Calculated properties

| formula | case | theory | remark | result |
|---|---|---|---|---|
| amorphous SiO$_2$ with 4.1 OH per 100 Å² of surface | MoO2Cl2 adsorbed on a full inhibitor layer of pivalic acid (bound by tBuCOOH + OH* → C5H9O2* + H2O; 2.8 per nm²), less one molecule per cell,, A = 1.45 nm² per cell | transition-state theory on r2SCAN+rVV10 | not checked against measurements; one patch of a glass that a learned potential made; the slab has a lower form; with estimated vibrations | base-10 logarithm of the rate constant for desorption of the intact molecule in s⁻¹ at 250 °C 11.8 |
| bare ruthenium(0001) | tetrakis(dimethylamido)hafnium adsorbed on a full inhibitor layer of ethanol (bound by EtOH → C2H5O* + ½ H2; 5.7 per nm²), A = 1.57 nm² per cell | transition-state theory on r2SCAN+rVV10 | not checked against measurements; with estimated vibrations | base-10 logarithm of the rate constant for desorption of the intact molecule in s⁻¹ at 150 °C 12.4 |